With a mean-field microkinetic model on optB88-vdW//rev-vdW-DF2 (worse than guessing on published processes), we obtain for thermal ALD of Rh on the Rh(111) surface from alternating pulses of [RhCl(PF₃)₂]2 and NH₃ (doses: 10 Pa for 2 s then 100 Pa for 10 s, with 5 s purges) (remark: this model missed its lab check; depends on steps whose barriers are unknown; no growth of Rh; that may be false, as this functional puts deposition too far uphill) a net Rh deposition per ALD cycle at 100 °C of 0.00 atoms/nm² and a net Rh deposition per ALD cycle at 300 °C of 0.12 atoms/nm².